Mg5In2Sn2 (C2/m, no. 12) by DFT-r2SCAN → density of states within about 0.2 eV of the Fermi energy 0.365 states/eV per atom
Sc5Bi (Cmmm, no. 65), (010) surface plane, film thickness 7.0 Å by WC → density of states within about 0.2 eV of the Fermi energy 2.664 states/eV per atom
LaYAgZn (P4mm, no. 99) by r2SCAN+SOC → density of states within about 0.2 eV of the Fermi energy 0.856 states/eV per atom, Fermi velocity averaged over the Fermi surface 3.032 10⁵ m/s
Ba2RhPdGa (P4/nmm), (100) surface, 8.9 Å film by DFT-r2SCAN → density of states within about 0.2 eV of the Fermi energy 0.535 states/eV per atom
V5WRu4 (P4/mmm, no. 123) by DFT-HSE06 → density of states within about 0.2 eV of the Fermi energy 0.878 states/eV per atom
Sc6In2O (Fm-3m) by DFT-PBEsol → density of states within about 0.2 eV of the Fermi energy 1.025 states/eV per atom, polycrystalline shear modulus in the Voigt-Reuss-Hill approximation 46.56 GPa, VRH-averaged elastic modulus E 117.6 GPa, elastic stiffness coefficient c11 127.1 GPa, elastic stiffness coefficient c12 60.32 GPa, elastic stiffness coefficient c44 58.18 GPa
orthorhombic tungsten phosphide, (010) surface plane, film thickness 9.7 Å by DFT (LDA) → density of states within about 0.2 eV of the Fermi energy 0.600 states/eV per atom
HfZr3NbN5 (I4mm) by optPBE-vdW (remark: doubtful) → density of states within about 0.2 eV of the Fermi energy 0.353 states/eV per atom
YNb2O6 (C2/m), (010) surface, 3.8 Å film by HISS → density of states within about 0.2 eV of the Fermi energy 0.239 states/eV per atom
NiCo2Se4 (C2/m, no. 12), (010) surface plane, film thickness 7.1 Å by optPBE-vdW → density of states within about 0.2 eV of the Fermi energy 0.744 states/eV per atom
AuCrTe2 (R-3m), (10-10) surface, 10.3 Å film by DFT-PBEsol → density of states within about 0.2 eV of the Fermi energy 0.292 states/eV per atom, electron spin polarization in an energy window around E_F 68.43 %, maximum atom-resolved spin moment 3.654 Bohr magnetons
Ta2Nb5 (R-3m, no. 166) by DFT-PBEsol → density of states within about 0.2 eV of the Fermi energy 1.401 states/eV per atom
Ga2Al3O8 (C2/m, no. 12), (100) surface plane, film thickness 9.0 Å by OFR2 → density of states within about 0.2 eV of the Fermi energy 0.612 states/eV per atom
Ti3Nb2Ru5 (P4/mmm, no. 123), (101) surface plane, film thickness 9.0 Å by vdW-DF3-opt2 → density of states within about 0.2 eV of the Fermi energy 0.746 states/eV per atom
La2CoSi (R3m), (11-20) surface, 10.1 Å film by HISS → density of states within about 0.2 eV of the Fermi energy 0.427 states/eV per atom
Ta5W4Zn (P4/mmm, no. 123), (101) surface plane, film thickness 12.7 Å by HISS → density of states within about 0.2 eV of the Fermi energy 0.448 states/eV per atom